First-principles data

| Compound | Space group | System | Functional | Remark | E_form [eV] |
|---|---|---|---|---|---|
| trigonal Cs2I6NaV | #164 | Ar_{i} (q = 0) center, 30-atom cell, μi = μi(pure element) | MS-PBEl | doubtful: it includes the strain energy of another functional's geometry | 0.43 |
| tetragonal IrO6Sc2 | #136 | V_{O} (q = 0) center (site 1 of 2), 36-atom cell, μi = μi(pure element) | HSE06 | doubtful: it includes the strain energy of another functional's geometry | 1.60 |
| orthorhombic Cu14GeZn | #38 | V_{Cu} (q = 0) center (site 3 of 7), 48-atom cell, μi = μi(pure element) | PET-OMat-S (machine-learned potential) | - | 1.00 |
| tetragonal As5Sc4Ti | #87 | V_{As} (q = 0) center (next to 4 Sc and 2 Ti), 40-atom cell, μi = μi(pure element) | r2SCAN | - | 3.23 |
| cubic Ni3Ta | #223 | Ta_{Ni} (q = 0) center, Ni-rich case, periodic cell with 32 atoms | HSE06 | doubtful: it includes the strain energy of another functional's geometry | 1.88 |
| trigonal LuPdSn | #157 | Lu_{i} (q = 0) center, 27-atom cell, μi = μi(pure element) | HSE06 | doubtful: it includes the strain energy of another functional's geometry | 4.80 |
| trigonal C2N2Nb3Ta5 | #156 | V_{Ta} (q = 0) center (site 3 of 5), 48-atom cell, μi = μi(pure element) | PBEsol | - | 3.16 |
| monoclinic C5Hf2Ti6 | #8 | Ti_{Hf} (q = 0) center (4-fold site), 26-atom cell, μi = μi(pure element) | HSE06 | doubtful: it includes the strain energy of another functional's geometry | -0.09 |
| tetragonal As3In4Sb | #121 | V_{Sb} (q = 0) center, 32-atom cell, μi = μi(pure element) | r2SCAN | - | 2.71 |
| orthorhombic Mo2S8TiW | #25 | Mo_{i} (q = 0) center, 24-atom cell, μi = μi(pure element) | r2SCAN+D3(BJ) | doubtful: the cells may differ in a second way, such as a distortion that only some of them made, so their differences needn't come from the stated change | -0.01 |
| cubic Rh7Y | #225 | V_{Y} (q = 0) center, Y-rich case, periodic cell with 32 atoms | LDA | doubtful: it includes the strain energy of another functional's geometry | 4.44 |
| tetragonal OPoSr2 | #129 | V_{O} (q = 0) center, 32-atom cell, μi = μi(pure element) | PBEsol | - | 6.03 |
| rhombohedral AsGe3La8Te4 | #166 | V_{Ge} (q = 0) center, 32-atom cell, μi = μi(pure element) | PBEsol | - | 2.50 |
| tetragonal Ge2HfNi2 | #129 | V_{Ni} (q = 0) center (5-fold site), 40-atom cell, μi = μi(pure element) | PET-OMat-S (machine-learned potential) | - | 0.89 |
| Ca3GeN3 | R-3 | neutral N vacancy, 28-atom cell, from the pure elements | PBEsol | - | 1.97 |
| elpasolite cesium sodium bismuth chloride | - | Bi_{i} (q = 0) center, 30-atom cell, μi = μi(pure element) | LDA | doubtful: it includes the strain energy of another functional's geometry | 3.05 |
| rhombohedral As3SbTe4Y8 | #166 | V_{Te} (q = 0) center (site 1 of 2), 32-atom cell, μi = μi(pure element) | MACE-MPA-0 (machine-learned potential) | - | 3.60 |
| tetragonal Mo3N2W | #115 | Mo_{W} (q = 0) center, 24-atom cell, μi = μi(pure element) | PBEsol | doubtful: the cell isn't fully relaxed | -0.27 |
| monoclinic Cu5S7Si2 | #5 | S_{i} (q = 0) center, 28-atom cell, μi = μi(pure element) | SevenNet-0 (machine-learned potential) | - | 1.85 |
| tetragonal MgSe3Zn2 | #119 | Cu_{i} (q = 0) center, 30-atom cell, μi = μi(pure element) | LDA | doubtful: it includes the strain energy of another functional's geometry | 2.26 |
| monoclinic KLuW | #15 | V_{O} (q = 0) center (site 4 of 4), 24-atom cell, μi = μi(pure element) | r2SCAN | - | 5.90 |
| trigonal AuGa3Sc2 | #156 | Sc_{Au} (q = 0) center, 36-atom cell, μi = μi(pure element) | r2SCAN | - | 2.49 |
| In8PAs7 | Pm | neutral As vacancy (site 5 of 7), 32-atom cell, from the pure elements | HSE06 | doubtful: it includes the strain energy of another functional's geometry | 2.84 |
| tetragonal Pd14TiZr | #123 | V_{Pd} (q = 0) center (site 5 of 5), 32-atom cell, μi = μi(pure element) | LDA | doubtful: it includes the strain energy of another functional's geometry | 2.24 |